a shorted capacitor of polar (Pca21) HfO2 (111) between Ru(0001) electrodes, 6 cation planes thick, hcp Ru strained to fit the film, abrupt single-domain model, polarization counted from cubic fluorite, with 1 O removed for each outermost cation at its top interface by PBEsol on r²SCAN+rVV10 geometries (remark: not checked against measurements; such voltages were far off in lab checks, mostly with the wrong sign) -> built-in bias from the top-minus-bottom electron barrier difference at zero electric displacement -0.34 V